With r2SCAN molecular dynamics, we obtain for the recoil ejection of Zr from the surface of initially bare monoclinic ZrO2(-111), then modified (O replaced by 2 F: 3.0 per nm²) (kick along the outward normal to the Zr atom, which has 4 Zr-O and 3 Zr-F bonds to the surface and lies 1.76 Å below the highest atom, 1.33 nm² cell at 0 K, one trajectory after a recoil of 20.15 eV, the departing fragment being the kicked atoms with any ligands that hung on them, less any that have broken away) a kinetic energy of the departing fragment along the normal (at 8.31 fs) of 18.19 eV, a kinetic energy of the departing fragment along the normal (at 17.41 fs) of 14.51 eV, a kinetic energy of the departing fragment along the normal (at 25.9 fs) of 11.39 eV, a kinetic energy of the departing fragment along the normal (at 37.77 fs) of 7.22 eV, a kinetic energy of the departing fragment along the normal (at 54.16 fs) of 3.01 eV and a kinetic energy of the departing fragment along the normal (at 77.91 fs) of 1.05 eV.
Calculations on the recoil ejection of HfF from the surface of initially bare amorphous HfO2, then modified (O replaced by 2 F: 7.5 per nm²) (kick along the outward normal to the group HfF as a whole, which has 1 Hf-O and 5 Hf-F bonds to the surface and whose Hf lies 2.21 Å below the highest atom, 1.19 nm² cell at 0 K, one trajectory after a recoil of 15.19 eV, the departing fragment being the kicked atoms with any ligands that hung on them, less any that have broken away) with r2SCAN molecular dynamics (remark: may be off, as the trajectory didn't conserve energy well; a learned potential made the glass) yield a kinetic energy of the departing fragment along the normal (at 142.19 fs) of 4.19 eV, a kinetic energy of the departing fragment along the normal (at 166.19 fs) of 4.54 eV, a kinetic energy of the departing fragment along the normal (at 190.19 fs) of 5.04 eV, a kinetic energy of the departing fragment along the normal (at 214.19 fs) of 4.05 eV and a kinetic energy of the departing fragment along the normal (at 241.14 fs) of 2.88 eV.
Calculations on the recoil ejection of TiF from the surface of fluorinated anatase TiO2(101), with 5.2 terminal F and 5.2 bridging F per nm² (24.8 eV recoil along the outward surface normal applied to TiF as a unit, bridging ligands included, 5 Ti-O and 1 F-Ti surface bonds, Ti 2.80 Å beneath the topmost atom, 1.16 nm² supercell, T = 0 K, single MD trajectory, fragment taken as the kicked atoms with any ligands carried along, less any that detached) with r2SCAN molecular dynamics yield a kinetic energy of the departing fragment along the normal (at 6.46 fs) of 22.67 eV, a kinetic energy of the departing fragment along the normal (at 13.24 fs) of 19.26 eV, a kinetic energy of the departing fragment along the normal (at 20.48 fs) of 15.76 eV, a kinetic energy of the departing fragment along the normal (at 27.1 fs) of 12.95 eV, a kinetic energy of the departing fragment along the normal (at 35.97 fs) of 9.87 eV and a kinetic energy of the departing fragment along the normal (at 46.32 fs) of 7.01 eV.